We ran HSE06 on SrCa$_2$Pb$_4$S$_7$ (space group #139) and found that its computed minimum direct band gap is 1.45 eV. We ran OFR2 on TaW$_4$ (space group #87) and found that its calculated density is 18.99 g cm⁻³ and its DOS at E$_F$ is 0.36 per eV per atom. When Cu$_{11}$Hg$_6$BeAlSn$_5$Te$_{24}$ (space group #1) is calculated with HSE06, the average volume per atom is 30 Å3/atom. When the (051) surface of Ni$_2$PtSi$_6$ (space group #71) (spin polarization neglected) is calculated with LDA, the surface energy is 1.2 J/m^2.